First-principles data

MgHf2Zr2N5 (space group Cm, No. 8) was studied in MS-B86bl (remark: doubtful: it includes the strain energy of another functional's geometry), where its mixing enthalpy with respect to I4/m MgHf4N5 and I4/m MgZr4N5 equals -0.701 meV atom⁻¹.